Simulation summary

- β-MoGe2 (I4/mmm), r2SCAN structure: HSE06 + Boltzmann transport with a constant mean free path (remark: the same calculation in r2SCAN missed its lab check; the mean Hall coefficient's sign depends on the scattering that is assumed) Hall carrier density at 295 K from the absolute value of the average Hall coefficient 0.761 ×10²² cm⁻³, μH(295 K) per nm of mean free path 0.980 cm² V⁻¹ s⁻¹